Computed values

When Co(CO)$_3$(NO)(ads) on (Al,Co)-terminated CoAl(110) with CH$_3$(ads) already present at 4.4 nm⁻² (supercell area of 0.91 nm²) is calculated with rev-vdW-DF2 (remark: a rough estimate, and no saddle), the E$_{barrier}$ for adlayer penetration, from the gas phase is 0.40 eV.
We ran ωB97M-V/SMD//B3LYP-D4 on water attack on cluster-modeled SiGe (Ge(SiH$_3$)(OH)$_2$-SiH$_3$) with Ge-Si bond rupture in aqueous solution (direct reaction in pure water with 6 more waters included explicitly, no intermediate adduct) (remark: this method missed its lab check) and found that its ΔE$_{elec}$ of the reactant complex vs. separated reactants is -52.4 kJ mol⁻¹, its electronic energy of the first transition state relative to the separated reactants (Ge-O forms, Ge-Si breaks and H transfer) is 92.2 kJ/mol, its electronic energy change from the separated reactants to the intermediate in which the bond is broken and the central atom bears a new group is 84.4 kJ mol⁻¹, its ΔE$_{elec}$ of transition state TS2 (2-fold H transfer) vs. separated reactants is 91.0 kJ mol⁻¹ and its electronic energy of the post-reaction complex with respect to the separated reactants is -66.9 kJ mol⁻¹.
We ran LAK on r2SCAN geometries on an O atom (bonded to 4 In; to 3 In and 1 Zn without the defect; 2.35 Å from the defect) at an O vacancy with one H 2.6 Å away (charge -1; as H on metal; the missing O was bonded to 3 In and 1 Zn; the metals nearest to the vacant site are Ga at 1.7 Å, In at 1.7 Å, In at 2.5 Å, In at 2.9 Å and Zn at 3.2 Å) in amorphous In-Ga-Zn oxide (In:Ga:Zn = 4:1:1) (remark: such values missed their lab check; a learned potential made the glass; metals trap two of the electrons, and in HSE06 such forms are almost never as stable as charge +1) and found that its oxygen-17 quadrupolar coupling C_Q is -2.07 MHz.
We ran ωB97M-V/SMD//B3LYP-D4 on the aqueous cleavage of the Si-O bond of Si(CH3)(OH)2-OSi(OH)3 (a cluster model of a low-k organosilicate) by HF2⁻ with NH4⁺ (3 further explicit waters, etchant at 1 mol/L, its parts already together, associative path) (remark: this method missed its lab check) and found that its ΔE$_{elec}$ of the reactant complex vs. separated reactants is -74.5 kJ mol⁻¹, its ΔE$_{elec}$ of TS1 (Si–F formation, 2 H transfers) vs. separated reactants is -24.3 kJ mol⁻¹, its electronic energy of the first intermediate (adduct) relative to the separated reactants is -57.8 kJ mol⁻¹, its electronic energy ΔE of the second TS (transfer of H) measured from the separated reactants is -22.6 kJ mol⁻¹, its ΔE$_{elec}$ of INT2 (adduct) vs. separated reactants is -45.7 kJ mol⁻¹ and its electronic energy of the hydrogen-transfer transition state (TS3) referenced to the infinitely separated reactants is -31.5 kJ mol⁻¹.
When a self-supporting film (orientation (001), thickness 0.73 nm) of orthorhombic zirconium disilicide (Cmcm, no. 63) (4-atomic-layer-thick film) is calculated with r2SCAN meta-GGA, the relaxed interlayer spacing d_1,2 (layers numbered from the top) is 1.760 angstrom, the relaxed interlayer spacing d_2,3 (layers numbered from the top) is 1.920 angstrom and the relaxed interlayer spacing d_3,4 (layers numbered from the top) is 1.760 angstrom.
We ran r2SCAN+rVV10 on the etch step *TaF + *F → TaF2(g) (the Ta is an adatom, and takes F from the terrace) on Ta(110) with 0.8×10¹⁴ cm⁻² F adsorbed on the terrace (1.23 nm² supercell) and found that its ZPVE correction to the reaction barrier is 0.00 eV.
When wurtzite CdS (P63mc) with In on 1.39% of the Cd sites (2.8×10²⁰ cm⁻³) (periodic array of neutral dopants, at the undoped r2SCAN+rVV10 lattice, no spin-orbit coupling) is calculated with LAK on r2SCAN geometries (remark: not checked against measurements), the zone-folding-corrected Fermi velocity ratio v$_F$(doped)/v$_F$(undoped band) is 0.97, the unfolded spectral weight at the Fermi wave vector k$_F$ is 92 %, the In-derived fraction of the band at the Fermi level E$_F$ is 6.0 % and the contribution of the replaced host atom to the band at the Fermi surface before doping is 0.7 %.
We ran PBEsol on r2SCAN geometries on interstitial Ni in amorphous MgSiO$_3$ (ensemble mean over amorphous models, lowest-energy site in each) (remark: not checked against measurements; a learned potential made the glass) and found that its (2+/+) double donor level above the valence band is 1.06 eV, its (+/0) donor level above the valence band is 2.53 eV and its (0/-) acceptor level above the valence band is 3.19 eV.